First-principles data

According to ωB97M-V//ωB97X-D3(BJ), gaseous Hf(SH)2 (name: bis(sulfanyl)hafnium) has a Hf 6s share of the orbital emptied by vertical ionization of 49 %, a Hf 5d share of the orbital emptied by vertical ionization of 42 %, a share of the orbital emptied by vertical ionization that lies outside the free atoms' occupied shells of 5 % and a root-mean-square radius of the orbital emptied by vertical ionization of 1.8 Å.

According to ωB97M-V//ωB97X-D3(BJ), gaseous HfEt(NMe2) (name: (dimethylamido)(ethyl)hafnium) (remark: the spin-orbit correction may lower a closed shell slightly too much) has a Hf 6s share of the orbital emptied by vertical ionization of 54 %, a Hf 5d share of the orbital emptied by vertical ionization of 36 %, a share of the orbital emptied by vertical ionization that lies outside the free atoms' occupied shells of 5 % and a root-mean-square radius of the orbital emptied by vertical ionization of 1.9 Å.

According to ωB97M-V//ωB97X-D3(BJ), gaseous HfCl(OMe) (name: chloro(methoxo)hafnium) (remark: the spin-orbit correction may lower a closed shell slightly too much) has a Hf 6s share of the orbital emptied by vertical ionization of 65 %, a Hf 5d share of the orbital emptied by vertical ionization of 30 % and a root-mean-square radius of the orbital emptied by vertical ionization of 1.8 Å.

At the ωB97M-V//ωB97X-D3(BJ) level, gaseous Hf(NMe2)(OEt) (name: (dimethylamido)(ethoxo)hafnium) shows a Hf 6s share of the orbital emptied by vertical ionization of 64 %, a Hf 5d share of the orbital emptied by vertical ionization of 28 %, a share of the orbital emptied by vertical ionization that lies outside the free atoms' occupied shells of 5 % and a root-mean-square radius of the orbital emptied by vertical ionization of 1.9 Å.